## 2H-silicon carbide
r2SCAN+rVV10 results
mean electron effective mass: 0.35 electron masses
expt.: SiC (phase not stated): electron mass 0.6 m_e

## zincblende cadmium telluride [F-43m, no. 216], under biaxial strain of +1.5% in the (001) plane, other dimensions fixed
DFT (LDA) results
mean electron effective mass: 0.05 electron masses
expt.: unstrained CdTe (zincblende, F-43m): electron mass 0.096 m_e (298 K)

## antiperovskite K3IO
DFT-PBE results
mean electron effective mass: 0.32 electron masses

## alpha-B [R-3m], -3% biaxial strain in the (0001) plane
r2SCAN+rVV10 results
remark: doubtful
mean electron effective mass: 0.93 electron masses
expt.: unstrained B (β-rhombohedral, R-3m): electron mass 4.5 m_e

## defect chalcopyrite mercury thiogallate
r2SCAN+D3(BJ) results
mean electron effective mass: 0.21 electron masses

## cubic KAlSi [F-43m, no. 216]
DFT-PBEsol results
remark: doubtful: the gap is so narrow that the bands may be inverted
mean electron effective mass: 0.03 electron masses

## tetragonal CdSnS2 [P-4m2, no. 115]
rev-vdW-DF2 results
remark: doubtful
mean electron effective mass: 0.36 electron masses

## cubic antiperovskite Ca3NSb
DFT-PBEsol results
mean electron effective mass: 0.13 electron masses